Simulation summary

monoclinic Ga$_2$Se$_2$S$_3$ [C2/m]
functional: HSE06+D3(BJ)
remark: doubtful: the cell and its end members may not have kept one structure
ΔH$_{mix}$ relative to Ga$_2$Se$_5$ (C2/m) and Ga$_2$S$_5$ (C2/m): -0.246 meV per atom